Calculated properties

| compound | symmetry | system | method | remark | result |
|---|---|---|---|---|---|
| gaseous SiH2(SMe) | - | name: dihydrido(methanethiolato)silicon | binary-encounter-Bethe (BEB) theory on G0W0 levels//ωB97X-D3(BJ) | not checked against measurements | total ionization cross section at an incident electron energy of 10 eV 0.358 Å²; total ionization cross section at an incident electron energy of 12 eV 1.09 Å²; total ionization cross section at an incident electron energy of 15 eV 2.69 Å²; total ionization cross section at an incident electron energy of 20 eV 5.55 Å²; total ionization cross section at an incident electron energy of 30 eV 9.23 Å²; total ionization cross section at an incident electron energy of 50 eV 11.6 Å² |
| zincblende GaAs | F-43m, cubic | complex of a tin atom occupying a gallium lattice site and an arsenic antisite on the gallium site, charge 0, spin 1/2, about Cs symmetry, nucleus: As with 4 Ga at 2.44 to 2.45 Å, 5.56 Å from the atom with the most spin | HSE06 hybrid DFT | the isotropic part lacks core polarization; in a test radical the isotropic part was over 25% off the all-electron value | ⁷⁵As A-tensor principal value closest to zero 47.6 MHz; intermediate-magnitude principal value of the ⁷⁵As hyperfine tensor 48.7 MHz; ⁷⁵As principal hyperfine coupling constant of largest magnitude 60.8 MHz |
| bare Ru(0001) surface | - | N atom (bonded to 2 C and Si; one of 2 alike) of intact adsorbed SiH2(NEt2)2, coverage 0.63 per nm² | RPBE ΔSCF on r2SCAN+rVV10 geometries | its lab check passed, but had no case like this; at best metastable, as a reacted form is lower | N 1s core-level binding energy relative to EF (calibrated against one experimental peak) 398.35 eV |
| Se-doped AlN (P63mc, 6.25% of N sites substituted, 3.0×10²¹ cm⁻³) | - | periodic array of neutral dopants, at the undoped r2SCAN lattice, no spin-orbit coupling | HSE06 on r2SCAN geometries | not checked against measurements; the structure may be peculiar to so small a cell | computed mean energy of the 2nd-lowest spin-majority impurity band within the band gap above the VB edge 3.12 eV; computed E − EV at the bottom of the second-lowest majority-spin in-gap impurity band 2.56 eV; computed upper band edge of the second-lowest majority-spin defect band in the gap, relative to the valence band top 3.38 eV; filling of the second-lowest spin-majority impurity band within the gap 100 %; Se-projected weight of the second-lowest majority-spin impurity band within the bandgap 1 %; site-projected weight on the neighbors of Se (second in-gap impurity band from the bottom, majority spin) 38 % |
| amorphous SiO2 with 4.1 OH per nm² | - | reaction O-H* + Si3H8 → O-SiH2(SiH3)* + SiH4 (first ligand exchange), 1.45 nm² cell | r2SCAN+rVV10 | one patch of a glass that a learned potential made | computed E_LUMO − E_HOMO of the thin slab after the step (surface states counted, any volatile product removed) 5.62 eV |
| HF2⁻ attack on a Hf(OH)3-OHf(OH)3 cluster representing HfO2 with Hf–O bond rupture in aqueous medium | - | 3 further explicit waters, etchant at 1 mol/L, a path on which the metal first binds the new group | ωB97M-V/SMD//B3LYP-D4 | this method missed its lab check; includes the metal's uptake of water; the metal may hold too few waters; forms with a further bridge, which can be much lower, were left out | electronic energy of the exit-channel complex relative to the separated-reactant asymptote -243.6 kJ/mol |
| substrate-free Hf0.5Zr0.5O2 film with a thickness of 6 cation layers, cut parallel to the (001) plane of the polar Pca21 crystal | - | polar axis c, Hf and Zr in alternate planes, 1×2 cell, with 2 × (OH⁻ added on the positive face and H⁺ added on the negative face), doped with 1 N for O and 1 F for O per 53 Å² cell, dopants in the outermost cation layer at the polarization's negative face | LDA on r2SCAN+rVV10 geometries | the same calculation in r2SCAN+rVV10 missed its lab check | energy change on dopant segregation from the middle of the slab (negative if energetically preferred) -1.650 eV per N |
| diamond-cubic Ge | Fd-3m, cubic | mercury at a substitutional site, at the measured lattice, charge 0, spin 1, about C3v symmetry, nucleus: Ge with 4 Ge at 2.45 Å, 6.19 Å from the atom with the most spin, mean of 6 alike | DD-PBE0 on HSE06 geometries | the ground state is unsure; probably depends on the cell's size; sensitive to the k-mesh | local spin population from Voronoi analysis 0.032 electrons |
| Br-modified Si(100) (10.2 Br atoms/nm² added to the clean p(2×2) buckled-dimer surface) | - | recoil ejection of Br from the surface, kick along the outward normal to the Br atom, which has 1 Br-Si bond to the surface and is outermost, 1.18 nm² cell at 0 K | r2SCAN+rVV10 on r2SCAN geometries | the same calculation in r2SCAN missed its lab check on differences between elements' cohesive energies | energy to remove a neutral Br atom to infinity without relaxation 3.68 eV |
| elementary step Si2Cl6* → SiCl2SiCl3* + Cl* on Mo3Si(110) (Si termination) with CO pre-adsorbed at 3.0 per nm² | - | 1.35 nm² cell | RPBE//rev-vdW-DF2 | DFT didn't follow the whole path; it binds differently on the clean surface; the clean surface's value is doubtful | transition-state energy relative to that on the clean surface, both referenced to the gas phase 0.14 eV |
| fluorinated m-HfO2(-111) at a coverage of 18.3 F atoms nm⁻² | - | surface Hf atom (bonded to 3 O and 4 F, and to O of the adsorbate; 2.1 Å below the adsorbate-free surface's top heavy atom) beside intact adsorbed EtCOOH, coverage 0.76 per nm² | r2SCAN ΔSCF on r2SCAN+rVV10 geometries | its lab check passed, but had no case like this; the surface is metastable, as it has a lower form; a bond of the surface opens; less sure for a transition metal in a compound | Hf 4f7/2 relative binding energy (substrate line set to zero) 1.07 eV; ΔBE_initial(Hf 4f7/2) vs. substrate peak 0.84 eV; final-state component of the Hf 4f7/2 CLS (referenced to the substrate line) 0.23 eV |
| HCOOH* dissociation to COOH* and H* on the Ir(111) surface with 1.2 preadsorbed EtCp ligands per nm² | - | 1.61 nm² cell | RPBE//rev-vdW-DF2 | any barrier to entering the layer is left out | TS energy vs. gas-phase reactant 0.84 eV |
| Cl-adsorbed diamond(100) (θ = 15.8 Cl/nm², clean starting surface: 2×1, symmetric dimers) | - | reaction Cl(g) → Cl(surface), 1.01 nm² cell | r2SCAN+rVV10 | this method missed its lab check on metals; a rebuilt layer, which a real surface needn't reach; r2SCAN+rVV10's magnetism here may be an artefact | average reaction energy from zero to this coverage -2.38 eV |
| V_O in a-Al-Sn-Zn-O (Al:Sn:Zn = 1:2:4) | - | mean over sites | HSE06 + transition-state theory with r2SCAN prefactors | a learned potential made the glass; not checked against measurements; in r2SCAN it would probably ionise first at most sites; a larger cell would probably lower r2SCAN's barrier at some sites | common logarithm of the vacancy jump frequency in s⁻¹ over the lowest barrier, charge state 0, at 100 °C -6.2; common logarithm of the vacancy jump frequency in s⁻¹ over the lowest barrier, charge state 0, at 250 °C -0.5; common logarithm of the vacancy jump frequency in s⁻¹ over the lowest barrier, charge state 0, at 400 °C 2.6 |
| the gas-phase reaction W(CO)5(NCMe) → W(CO)5 + MeCN | - | NCMe: acetonitrile | a collision-limit estimate on CCSD(T)//PBE0-D3(BJ) | not checked against measurements | upper-limit estimate of log10(k∞ / s⁻¹) at T = 200 °C 1.8; upper-limit estimate of log10(k∞ / s⁻¹) at T = 300 °C 4.6; upper-limit estimate of log10(k∞ / s⁻¹) at T = 400 °C 6.6 |
| elementary step CH2CHNCH* + * → CHCHNCH* + H* on NiAl(100) with Al termination | - | - | harmonic transition-state theory on optB88-vdW//rev-vdW-DF2 | the same calculation in rev-vdW-DF2 missed its lab check on barriers | log10 of the forward rate coefficient in s⁻¹ at 200 °C 7.3; log10 of the forward rate coefficient in s⁻¹ at 300 °C 8.4; log10 of the forward rate coefficient in s⁻¹ at 400 °C 9.1; log10 of the reverse rate constant in s⁻¹ at 300 °C, per site at unit coverages 3.7 |
| Pd2Si | P-62m, hexagonal | Fe2P-type structure, in tension along [2-1-10], other stresses relaxed | r2SCAN meta-GGA | - | volume change at 13.8% tensile strain 2.7 %; volume change at 14.3% tensile strain 2.7 %; volume change at 15% tensile strain 2.7 %; volume change at 17.5% tensile strain 2.6 % |
| non-crystalline In–Ga–Zn oxide with [In]:[Ga]:[Zn] = 2:1:2 | - | O atom (neighbours Ga at 1.91 Å (which has 3 O), Ga at 1.98 Å (5 O), Zn at 2.03 Å (4 O), In at 2.29 Å (6 O); 2.97 Å from the defect) at an O vacancy (charge 0; the missing O was bonded to 1 In, 1 Ga and 1 Zn; nearest metals Ga at 1.6 Å, In at 1.6 Å, Zn at 2.0 Å, In at 3.3 Å and Zn at 3.4 Å) | LAK on r2SCAN geometries | such values missed their lab check; a learned potential made the glass | ¹⁷O QCC (C_Q) -1.73 MHz; electric field gradient asymmetry parameter 0.68 |
| the reaction HCl* → Cl* + H* on Rh(211) precovered with 5.6 Cl per nm² | - | 1.07 nm² cell | r2SCAN+rVV10//rev-vdW-DF2 | not checked against measurements; the slab's lower magnetic state isn't used | reaction energy with each species adsorbed separately -0.67 eV |
| 3C-SiC | - | complex of a boron atom occupying a silicon lattice site and an aluminum atom occupying a silicon lattice site, 3C polytype, charge -1, spin 1/2, about Cs symmetry, nucleus: B with 4 C at 1.69 to 1.86 Å, part of the defect, 1.69 Å from the atom with the most spin | r2SCAN on HSE06 geometries | in a test radical the isotropic part was over 25% off the all-electron value | isotropic hyperfine parameter a for ¹¹B -20.9 MHz; ¹¹B anisotropic hyperfine constant b (A∥ = a + 2b) 2.22 MHz |
| alpha-Al2O3 | R-3c, rhombohedral | lanthanum atom occupying an aluminum lattice site, net spin 2 μB at charge +2 and 1 μB at charge +1 | DD-r2SCAN | - | mass-weighted displacement ΔQ between charge states +2 and +1 2.26 amu^½ Å; largest single-atom relaxation between charge states +2 and +1 0.22 Å |
| silicon dangling bond back-bonded to three oxygen atoms near the interface of SiO2 with Si0.75Ge0.25(110) coherently strained to Si | - | 4.3 Å into the amorphous SiO2 from interface 2, total charge 0, reaction: Si• + HCl → Si-Cl + H | r2SCAN+rVV10 | one path at one site in one model; an end point may not be fully relaxed; not checked against measurements | ΔE = E_final − E_initial -0.84 eV |
| entrance-channel complex of the gas-phase Ta(CH3O)4(NH2) + NH3 → Ta(CH3O)3(NH2)2 + CH3OH protolysis | - | singlet | ωB97M-V//ωB97X-D3(BJ) | not checked against measurements | 298 K enthalpy referenced to the isolated reactants -52.6 kJ/mol |
| AlN | F-43m, cubic | (100) facet, 19.7 Å slab, with a stepped cut in a cell of 6.18 × 6.18 Å | r2SCAN meta-GGA | may depend on the slab's thickness; may be a surface state | ionization energy from the highest occupied level 5.06 eV |
| gas-phase ion-pair formation e⁻ + BMe2(OPh) → BMe(OPh)⁺ + CH3⁻ + e⁻ | - | - | PBE0-D3(BJ)//ωB97X-D3(BJ) | not checked against measurements | thermodynamic threshold energy at 0 K 10.16 eV |
| the reaction SiH3Cl* → SiH2Cl* + H* on Si-terminated tetragonal WSi2(112) precovered with 14.5 Si per nm² | - | 1.24 nm² cell | harmonic transition-state theory on RPBE//rev-vdW-DF2 | the surface itself rearranges; the layer rearranges into a lower form than its reference; the search may have missed a lower arrangement of the layer | log10 of the fraction of gas-phase collisions with the surface that lead to reaction at 300 °C -7.0 |
| non-crystalline In–Ga–Zn oxide with [In]:[Ga]:[Zn] = 1:4:1 | - | O atom (bonded to 2 Ga and 1 Zn; 2.67 Å from the defect) at interstitial H (charge +1; as a hydroxyl; nearest metals Ga at 2.3 Å, Zn at 2.3 Å, Ga at 2.4 Å, Ga at 2.5 Å and In at 2.8 Å) | HSE06 on r2SCAN geometries | such values missed their lab check; a learned potential made the glass | ¹⁷O QCC (C_Q) 7.01 MHz |
| aqueous cleavage of the Si-O bond of Si(OH)3-OH by water (helped by F⁻) | - | 3 further explicit waters, etchant at 1 mol/L, associative path | r2SCAN-D4/SMD//B3LYP-D4 | this method missed its lab check | ΔG‡ at 25 °C (maximum rise in G from the reactants or any prior minimum) 71.7 kJ/mol; log10 of the Eyring rate constant per bond (s⁻¹) at 25 °C and 1 M etchant 0.2 |
| 2H-MoS2 | P63/mmc | Se on S's site next to Ti on Mo's site, 2H polytype, at the measured lattice, charge -2 | r2SCAN meta-GGA | such values missed their lab check, which had only other elements | mean initial-state S 2p binding energy shift of 3 atoms at 2.5 Å from the defect centre, relative to the pristine crystal -1.32 eV; mean initial-state Mo 3d binding energy shift of 2 atoms at 2.6 Å from the defect centre, relative to the pristine crystal -1.02 eV; average initial-state S 2p core-level shift (CLS, binding-energy scale) from pristine bulk for 2 atoms in the shell 3.4 Å from the defect center, lower in value of the shell's 2 environments -1.34 eV; mean S 2p BE shift vs. defect-free bulk in the initial-state approximation (2 atoms 3.4 Å from the defect centre, higher-valued of 2 groups at this distance) -0.76 eV; mean initial-state Mo 3d binding energy shift of 2 atoms at 3.4 Å from the defect centre, relative to the pristine crystal -0.95 eV; mean initial-state S 2p binding energy shift of 2 atoms at 4.1 Å from the defect centre, relative to the pristine crystal -0.69 eV |
| Mo at the coincidence interface of Ir(111) with bcc Ta(110) | - | one solute atom per 0.77 nm², matched at 6:5 surface cells, rotated by 19.5°, Ta strained by 0.8% and -1.3% | RPBE | the same calculation in r2SCAN missed its lab check; an idealized interface, with no sites tried inside the Ta; the conductor would break within itself first | Rice-Wang embrittlement energy per solute atom, signed negative for embrittlers and positive for cohesion enhancers, solute ending up on the Ta fracture surface 2.12 eV |
| ZnInGaO4 | R3m | Y on Zn's site, ordered model, charge +1, no free-carrier scattering, 1e20 defects/cm³ | r2SCAN + T-matrix and Boltzmann transport | this method missed its lab check on dopants that give free carriers; the defect's scattering is probably a little low; the real, disordered material conducts heat much less well | lattice thermal conductivity along the c axis at 300 K 14.4 W/(m K) |
| amorphous indium zinc oxide with an atomic In:Zn ratio of 1:5 | - | Zn atom (bonded to 4 O; 2.47 Å from the defect) at interstitial H (charge +1; as a hydroxyl; nearest metals Zn at 2.3 Å, Zn at 2.4 Å, Zn at 2.5 Å, Zn at 2.6 Å and Zn at 3.1 Å) | LAK on r2SCAN geometries | such values missed their lab check; a learned potential made the glass; the sign means little, as η is near 1 | ⁶⁷Zn quadrupole coupling C_Q (eQV_zz/h) -12.4 MHz |